First-principles data

r²SCAN+U+rVV10 run on NH4FeBr3 in P1 finished: elastic tensor component C44 = 9.7 GPa, elastic tensor component C55 = 3.4 GPa, elastic tensor component C66 = 5.4 GPa, elastic tensor component C14 = 0.0 GPa, elastic tensor component C15 = -2.5 GPa, elastic tensor component C16 = -4.9 GPa